Simulation summary

Calculations on TaNbTe2 [P-62m] with MACE-MPA-0 (machine-learned potential) (remark: doubtful: it relaxed to a cell whose proportions differ from the given one's by over 8%) yield an atomic volume of 20.7 A^3/atom.

Calculations on CaIrSn [P4/nmm] (at 4.5 GPa) with AM05 yield a N(E) within ~0.2 eV of EF of 0.465 states/eV per atom.